{"compound": "ErFe4B", "space_group": "P6/mmm", "method": "r²SCAN", "colour parameter L*": 80, "a* coordinate in CIELAB color space": 1, "CIELAB b*": 3, "CIELAB chroma C*": 3}